When α-quartz SiO₂ is calculated with G0W0 with the Bethe-Salpeter equation (from r2SCAN), the energy of the lowest direct exciton by G0W0 and the Bethe-Salpeter equation is 8.87 eV and the calculated binding energy of the exciton that the optical gap counts is 1.19 eV.

We ran G0W0 with the Bethe-Salpeter equation (from r2SCAN) on As₂O₃ (Cc) and found that its energy of the lowest direct exciton by G0W0 and the Bethe-Salpeter equation is 5.47 eV and its calculated binding energy of the exciton that the optical gap counts is 0.96 eV.

When AlMgCsF₆ (Imma) is calculated with G0W0 with the Bethe-Salpeter equation (from r2SCAN), the energy of the lowest direct exciton by G0W0 and the Bethe-Salpeter equation is 10.79 eV and the calculated binding energy of the exciton that the optical gap counts is 1.50 eV.

We ran G0W0 with the Bethe-Salpeter equation (from r2SCAN) on CaTlF₅ (C2/c) and found that its energy of the lowest direct exciton by G0W0 and the Bethe-Salpeter equation is 5.59 eV and its calculated binding energy of the exciton that the optical gap counts is 1.69 eV.

When C₂₆H₂₂O₂N₆S₁₆ (P1̄) is calculated with G0W0 with the Bethe-Salpeter equation (from r2SCAN), the energy of the lowest direct exciton by G0W0 and the Bethe-Salpeter equation is 1.87 eV, the calculated binding energy of the exciton that the optical gap counts is 0.63 eV and the binding energy of the lowest singlet exciton on G0W0's levels is 0.63 eV.

When CaBeC₂O₆ (P4̄2₁m) is calculated with G0W0 with the Bethe-Salpeter equation (from r2SCAN), the energy of the lowest direct exciton by G0W0 and the Bethe-Salpeter equation is 6.33 eV and the calculated binding energy of the exciton that the optical gap counts is 2.75 eV.

We ran G0W0 with the Wannier-Mott model (from r2SCAN) on chalcopyrite LiInSe2 (I-42d) and found that its energy of the lowest direct exciton by G0W0 and the Bethe-Salpeter equation is 3.04 eV.

When K3VO4 (I-42m) is calculated with G0W0 with the Bethe-Salpeter equation (from r2SCAN), the energy of the lowest direct exciton by G0W0 and the Bethe-Salpeter equation is 3.94 eV and the calculated binding energy of the exciton that the optical gap counts is 2.95 eV.

When Al₅In₄Be₄LiSi₆N₂₀ (Pc) is calculated with G0W0 with the Bethe-Salpeter equation (from r2SCAN), the energy of the lowest direct exciton by G0W0 and the Bethe-Salpeter equation is 4.87 eV and the calculated binding energy of the exciton that the optical gap counts is 0.25 eV.

We ran G0W0 with the Wannier-Mott model (from r2SCAN) on CaPbO3 (Pnma) and found that its energy of the lowest direct exciton by G0W0 and the Bethe-Salpeter equation is 1.78 eV.